DFT results

Within r²SCAN, for the best-conducting or the mean polarisation, H₃RhYb in Pm-3m, cubic (wavelength: 633, thickness: 10) is found to have a lowest plasmon resonance energy (max-conductivity or avg. polarization) of 2.50 eV.

Within PBE, for the best-conducting or the mean polarisation, Mg₂S₅Zr₂ in P-3m1, trigonal (wavelength: 633, thickness: 10) is found to have a lowest plasmon resonance energy (max-conductivity or avg. polarization) of 18.28 eV.

Within r²SCAN+rVV10, for the best-conducting or the mean polarisation, NbSe3 in P21/m is found to have a lowest plasmon resonance energy (max-conductivity or avg. polarization) of 20.98 eV.

Within r²SCAN, for the best-conducting or the mean polarisation, YPd2In in P63/mmc (remark: above a zero of ε1 at 2.35 eV that is too damped to count) is found to have a lowest plasmon resonance energy (max-conductivity or avg. polarization) of 11.76 eV.